DFT results

crystal & symmetry & system & theory & remark & result \\
\hline
WIr₃(111) & Pm3̄m, cubic & d_slab = 8.9 Å & HSEsol & - & density of states within about 0.2 eV of the Fermi level 0.435 states/eV per atom \\
Nb₆Mo₅Rh(001) & Immm, orthorhombic & d_slab = 20.3 Å & r2SCAN meta-GGA & - & density of states within about 0.2 eV of the Fermi level 0.703 states/eV per atom \\
nickel(II) telluride(112̄0) & R3m, rhombohedral & d_slab = 10.3 Å & HSE06 hybrid DFT & - & density of states within about 0.2 eV of the Fermi level 0.215 states/eV per atom \\
Y₅Ag & P4/mmm, tetragonal & - & HSEsol & - & density of states within about 0.2 eV of the Fermi level 1.279 states/eV per atom \\
V2CGe & P63/mmc & (11-20) surface, 4.5 Å film & r2SCAN+D3(BJ)-ATM & - & density of states within about 0.2 eV of the Fermi level 0.560 states/eV per atom \\
full-Heusler TiRu₂Si(110) & - & d_slab = 18.9 Å & DFT (PBEsol) & - & density of states within about 0.2 eV of the Fermi level 0.251 states/eV per atom \\
La₈PtAu₂ & - & (110) film, thickness t ≈ 10 Å (ordered-cell indices), Lu substitution at the outermost La sites & r2SCAN meta-GGA & - & density of states within about 0.2 eV of the Fermi level 1.167 states/eV per atom \\
Ni2Cu & C2/c & (110) surface, 10.7 Å film & DFT (PBEsol) & - & density of states within about 0.2 eV of the Fermi level 1.562 states/eV per atom; spin polarisation near the Fermi level -72.38 %; largest spin moment on one atom 0.625 μB \\
Y₂Hf₂Ir₃(101̄1) & R3̄m, rhombohedral & d_slab = 7.8 Å & HISS & - & density of states within about 0.2 eV of the Fermi level 0.585 states/eV per atom \\
Mg₄GaSn₅(101) & P4/mmm, tetragonal & d_slab = 9.9 Å & WC & doubtful & density of states within about 0.2 eV of the Fermi level 0.449 states/eV per atom \\
Sn₃TeSe₃(100) & P2₁/m, monoclinic & d_slab = 8.8 Å & DFT-LDA & - & density of states within about 0.2 eV of the Fermi level 0.292 states/eV per atom \\
CoPt₂Ni₄(112̄0) & R3m, rhombohedral & d_slab = 6.5 Å & r2SCAN meta-GGA & - & density of states within about 0.2 eV of the Fermi level 0.794 states/eV per atom; spin polarisation near the Fermi level -62.20 %; largest spin moment on one atom 2.160 μB \\
Cu₂SnP₂(101̄1) & P3̄m1, trigonal & d_slab = 8.8 Å & HISS & - & density of states within about 0.2 eV of the Fermi level 0.298 states/eV per atom \\
CoAg & P3m1 & - & HSE06 hybrid DFT & - & density of states within about 0.2 eV of the Fermi level 0.218 states/eV per atom; spin polarisation near the Fermi level -2.79 %; largest spin moment on one atom 2.225 μB \\
CaLa₄Te₅ & I4/mmm, tetragonal & - & DFT (PBEsol) & - & density of states within about 0.2 eV of the Fermi level 0.585 states/eV per atom; shear modulus (Hill average) 25.76 GPa; Young's modulus (Hill average) 67.20 GPa; elastic constant C11 94.26 GPa; elastic constant C12 67.23 GPa; elastic constant C13 12.89 GPa \\
GdLa2O3 & P-3m1 & (10-10) surface, 6.1 Å film & r2SCAN meta-GGA & - & density of states within about 0.2 eV of the Fermi level 0.350 states/eV per atom; spin polarisation near the Fermi level -2.74 % \\
Ti₄ZnGeC₂(112̄0) & P6̄m2, hexagonal & d_slab = 4.6 Å & DFT (PBEsol) & - & density of states within about 0.2 eV of the Fermi level 0.646 states/eV per atom \\
MgIr4 & I4/m & - & OFR2 & - & density of states within about 0.2 eV of the Fermi level 0.666 states/eV per atom \\
Cu₂GeSe₂Te(100) & Imm2, orthorhombic & d_slab = 8.1 Å & DFT (PBEsol) & - & density of states within about 0.2 eV of the Fermi level 0.186 states/eV per atom \\
Au₄Al & I4/m, tetragonal & - & r2SCAN+SOC & - & density of states within about 0.2 eV of the Fermi level 0.284 states/eV per atom \\
SrNi₄Sn₂(101) & I4/mcm, tetragonal & d_slab = 8.2 Å & r2SCAN meta-GGA & - & density of states within about 0.2 eV of the Fermi level 0.719 states/eV per atom \\
MnFeAl2 & - & (110) film, about 8 Å thick, with In for the outermost Al & vdW-DF-C09 & - & density of states within about 0.2 eV of the Fermi level 0.710 states/eV per atom; spin polarisation near the Fermi level -17.85 %; largest spin moment on one atom 2.728 μB \\
MnFe₃ & P4/mmm, tetragonal & - & r2SCAN meta-GGA & - & density of states within about 0.2 eV of the Fermi level 0.581 states/eV per atom; mean Fermi velocity 3.253 10⁵ m/s; spin polarisation near the Fermi level 26.11 %; largest spin moment on one atom 2.625 μB \\
Mn₃Sn(101̄0) & P6₃/mmc, hexagonal & d_slab = 4.6 Å & DFT (PBEsol) & doubtful & density of states within about 0.2 eV of the Fermi level 0.842 states/eV per atom; spin polarisation near the Fermi level -45.64 %; largest spin moment on one atom 2.725 μB \\